## IrHfSc2 (Cmcm)
DFT (r2SCAN) results
L* (CIELAB colour): 77
a*: -2
CIELAB yellow-blue coordinate b*: 6
chroma in the CIE L*a*b* colour space: 6

## HfAu6Zn (C2/m)
DFT (r2SCAN) results
L* (CIELAB colour): 81
a*: 1
CIELAB yellow-blue coordinate b*: 4
chroma in the CIE L*a*b* colour space: 4

## Sc3Ni (Pnma)
DFT (r2SCAN) results
L* (CIELAB colour): 77
a*: 1
CIELAB yellow-blue coordinate b*: 2
chroma in the CIE L*a*b* colour space: 2

## Al3Rh2NiHf3 (P-62m)
DFT (r2SCAN) results
L* (CIELAB colour): 78
a*: -4
CIELAB yellow-blue coordinate b*: 0.00
chroma in the CIE L*a*b* colour space: 4

## CuIrRhTi (Pmmm)
DFT (r2SCAN) results
L* (CIELAB colour): 84
a*: -1
CIELAB yellow-blue coordinate b*: -2
chroma in the CIE L*a*b* colour space: 2

## Pd5B2 (C2/c)
DFT (r2SCAN) results
L* (CIELAB colour): 80
a*: -1
CIELAB yellow-blue coordinate b*: 6
chroma in the CIE L*a*b* colour space: 6

## SnZr7 (Fm-3m)
DFT (r2SCAN) results
L* (CIELAB colour): 77
a*: -1
CIELAB yellow-blue coordinate b*: -2
chroma in the CIE L*a*b* colour space: 2

## GaZn2Ag2Mg4 (P-1)
DFT (r2SCAN) results
L* (CIELAB colour): 91
a*: 0.00
CIELAB yellow-blue coordinate b*: 0.00
chroma in the CIE L*a*b* colour space: 0.00

## Au2AgY3 (P4/mmm)
DFT (r2SCAN) results
L* (CIELAB colour): 69
a*: 9
CIELAB yellow-blue coordinate b*: 15
chroma in the CIE L*a*b* colour space: 17

## LaMg2GaSi (I4mm)
DFT (r2SCAN) results
L* (CIELAB colour): 77
a*: 1
CIELAB yellow-blue coordinate b*: 0.00
chroma in the CIE L*a*b* colour space: 1

## MgSrBa2 (P4mm)
DFT (r2SCAN) results
L* (CIELAB colour): 78
a*: 4
CIELAB yellow-blue coordinate b*: 5
chroma in the CIE L*a*b* colour space: 7

## ZnCu2Ti (P4/mmm)
DFT (r2SCAN) results
L* (CIELAB colour): 72
a*: 3
CIELAB yellow-blue coordinate b*: -4
chroma in the CIE L*a*b* colour space: 5

## Pt4Pd3Ge (I4/mmm)
DFT (r2SCAN) results
L* (CIELAB colour): 86
a*: 2
CIELAB yellow-blue coordinate b*: 5
chroma in the CIE L*a*b* colour space: 6

## AlCuY2 (Amm2)
DFT (r2SCAN) results
L* (CIELAB colour): 79
a*: -1
CIELAB yellow-blue coordinate b*: 20
chroma in the CIE L*a*b* colour space: 20

## Pt7MgGe2 (I4/mmm)
DFT (r2SCAN) results
L* (CIELAB colour): 83
a*: -1
CIELAB yellow-blue coordinate b*: 2
chroma in the CIE L*a*b* colour space: 2

## Ca2InAl (Fm-3m)
DFT (r2SCAN) results
L* (CIELAB colour): 80
a*: 7
CIELAB yellow-blue coordinate b*: -4
chroma in the CIE L*a*b* colour space: 8

## Mg2Ga (P-62m)
DFT (r2SCAN) results
L* (CIELAB colour): 90
a*: 0.00
CIELAB yellow-blue coordinate b*: -2
chroma in the CIE L*a*b* colour space: 2

## GaZr5 (P4/mmm)
DFT (r2SCAN) results
L* (CIELAB colour): 79
a*: 0.00
CIELAB yellow-blue coordinate b*: 5
chroma in the CIE L*a*b* colour space: 5

## Cu7Ag (P-1)
DFT (r2SCAN) results
L* (CIELAB colour): 85
a*: 0.00
CIELAB yellow-blue coordinate b*: 9
chroma in the CIE L*a*b* colour space: 9

## In8Y (I4/mmm)
DFT (r2SCAN) results
L* (CIELAB colour): 94
a*: -1
CIELAB yellow-blue coordinate b*: 1
chroma in the CIE L*a*b* colour space: 1

## GaCu5Si (Cmcm)
DFT (r2SCAN) results
L* (CIELAB colour): 83
a*: 3
CIELAB yellow-blue coordinate b*: 2
chroma in the CIE L*a*b* colour space: 3

## Zn4Au3PtLa2 (P-4m2)
DFT (r2SCAN) results
L* (CIELAB colour): 82
a*: 0.00
CIELAB yellow-blue coordinate b*: 1
chroma in the CIE L*a*b* colour space: 1

## Pd6SiSb2 (P-62m)
DFT (r2SCAN) results
L* (CIELAB colour): 82
a*: -2
CIELAB yellow-blue coordinate b*: 7
chroma in the CIE L*a*b* colour space: 8

## Sc5Mg4Au (P4/mmm)
DFT (r2SCAN) results
L* (CIELAB colour): 79
a*: 1
CIELAB yellow-blue coordinate b*: 1
chroma in the CIE L*a*b* colour space: 1

## In2Pd2La (P2_1/m)
DFT (r2SCAN) results
L* (CIELAB colour): 79
a*: -2
CIELAB yellow-blue coordinate b*: 17
chroma in the CIE L*a*b* colour space: 17

## Zr3InN (C2/m)
DFT (r2SCAN) results
L* (CIELAB colour): 77
a*: 0.00
CIELAB yellow-blue coordinate b*: 0.00
chroma in the CIE L*a*b* colour space: 0.00

## Ni2Mg5Sr (Immm)
DFT (r2SCAN) results
L* (CIELAB colour): 85
a*: -1
CIELAB yellow-blue coordinate b*: -4
chroma in the CIE L*a*b* colour space: 4

## Pt4Ca3Ge4 (Immm)
DFT (r2SCAN) results
L* (CIELAB colour): 74
a*: -1
CIELAB yellow-blue coordinate b*: 4
chroma in the CIE L*a*b* colour space: 4

## IrFe8 (I4/mmm)
DFT (r2SCAN) results
L* (CIELAB colour): 78
a*: 0.00
CIELAB yellow-blue coordinate b*: 3
chroma in the CIE L*a*b* colour space: 3

## CuMoHf2 (Fm-3m)
DFT (r2SCAN) results
L* (CIELAB colour): 82
a*: -5
CIELAB yellow-blue coordinate b*: 14
chroma in the CIE L*a*b* colour space: 15

## ZrCu2Al5 (I4/mmm)
DFT (r2SCAN) results
L* (CIELAB colour): 79
a*: -1
CIELAB yellow-blue coordinate b*: 1
chroma in the CIE L*a*b* colour space: 1

## Ag2Br2F (Pnma)
DFT (r2SCAN) results
L* (CIELAB colour): 53
a*: 9
CIELAB yellow-blue coordinate b*: 44
chroma in the CIE L*a*b* colour space: 45